1. Zr6N (No. 162), (0001) surface plane, terminated by 3 Zr, with N beneath: DFT-r2SCAN average surface stress (f_xx + f_yy)/2 (positive in tension) 1.7 N/m